Simulation summary

Q: What does r2SCAN+SOC give for IrAu2Zn5 (I4/mmm)?
A: The electronic DOS in a window of about ±0.2 eV centered on the Fermi energy is 0.255 states/eV per atom.

Task: estimate the HISS result for a (010) slab of monoclinic MgPb3S3Se (Cm, #8) (6.1 Å film) (remark: doubtful: it includes the strain energy of another functional's geometry).
Answer: specific surface energy 0.54 J/m2

Task: estimate the DFT (PBEsol) result for orthorhombic Mg2Rh (Cmcm, #63).
Answer: ΔE_f -0.34 eV per atom

Task: estimate the HSE06 hybrid DFT result for rhombohedral RbLi2BiCl6 (R-3, #148).
Answer: volume per atom 30.5 Å³/atom

Task: estimate the PET-MAD-S 1.6 (machine-learned potential) result for CdZn4SSe4 (I-4m2).
Answer: elastic stiffness coefficient c44 34.34 GPa, Poisson's ratio (Hill) 0.310, longitudinal acoustic velocity (polycrystalline average) 4.298 km/s, transverse wave speed c_T in a polycrystalline solid 2.255 km/s and θ_D from elastic constants 263.4 K

Q: What does TM give for monoclinic Cu2ZnSiSSe3 (Cm, #8)?
A: The hole effective mass (harmonic mean over directions) is 0.372 m₀.

Q: What does DFT-LDA give for a (110) slab of monoclinic CaMgF4 (C2/c, #15) (9.6 Å film)?
A: The electron affinity χ is 1.50 eV.

Q: What does r2SCAN+SOC give for a (110) slab of orthorhombic TaVWSi6 (Fmm2, #42) (7.9 Å film) (remark: doubtful: it includes the strain energy of another functional's geometry)?
A: The specific surface energy is 2.40 J/m2.

Task: estimate the r2SCAN meta-GGA result for a neutral O interstitial in Sr2TiGaO6 (Fm-3m) (30-atom cell, from the pure elements).
Answer: energy of formation 1.25 eV

Task: estimate the HISS result for tetragonal MgNi3 (P-4m2, #115).
Answer: electronic DOS in a window of about ±0.4 eV centered on the Fermi energy 0.562 states/eV per atom

Q: What does HLE16 give for a neutral native I interstitial (I_i) in tetragonal AgTlI2 (I4/mcm, #140) (32-atom cell)?
A: The net μ_spin per cell is 1 Bohr magnetons and the largest single-site spin moment (m_max) is 0.310 Bohr magnetons.

Q: What does r2SCAN meta-GGA give for C-site Ga (Ga_C) in monoclinic Sr2CN2ClBr (Cm, #8) (25% Ga)?
A: The net μ_spin per cell is 1 Bohr magnetons and the largest single-site spin moment (m_max) is 0.481 Bohr magnetons.

Q: What does HISS give for a (100) slab of tetragonal ScAl2Si (I-4m2, #119) (9.7 Å film) (remark: doubtful: it includes the strain energy of another functional's geometry)?
A: The specific surface energy is 1.34 J/m2.

Task: estimate the r2SCAN meta-GGA result for a neutral Pt vacancy (next to 6 Hf, 2 Pt and 4 Si) in HfPtSi (P21/m) (36-atom cell).
Answer: mean radial displacement of the defect's first coordination shell (positive outward) -0.046 Å and maximum change in position of a host atom 0.111 Å

Task: estimate the HSE06 hybrid DFT result for a neutral Ca vacancy defect (v_Ca) in orthorhombic CaMgIn (Pnma, #62) (24-atom cell, from the pure elements) (remark: doubtful: it includes the strain energy of another functional's geometry).
Answer: energy of formation 2.31 eV

Q: What does AM05 give for a neutral La vacancy defect (v_La) in monoclinic LaAlGeO5 (C2/c, #15) (32-atom cell, from the pure elements) (remark: doubtful: it includes the strain energy of another functional's geometry)?
A: The energy of formation is 13.19 eV.